Simulation summary

DFT-LDA run on In1 N3 Sc2(001) slab (Immm), 14.5 Å slab finished: IP = 3.71 eV
GGA-PBEsol run on GeSc2Se2Te2 (Imm2), (010) surface, 8.6 Å film finished: IP = 4.78 eV